| formula | symmetry | system | theory | result |
|---|---|---|---|---|
| C$_{3}$H$_{6}$N$_{8}$ | P$\bar{1}$, no. 2 | at a pressure of 3 GPa | r²SCAN+D3(BJ) | longest C–neighbour distance in the first coordination sphere 1.385 angstrom; (V − V$_{0}$)/V$_{0}$ -9.508 % |
| Mg$_{4}$Bi$_{3}$SbO$_{14}$ | C2/m, no. 12 | - | r2SCAN | theoretical density 6.594 g cm⁻³; average nearest-neighbor distance ⟨d$_{NN}$⟩ 2.062 angstrom; a-axis lattice constant 12.37 angstrom; length of lattice vector b 7.407 angstrom; c-axis length 7.094 angstrom; lattice angle β of the conventional cell 124.0 ° |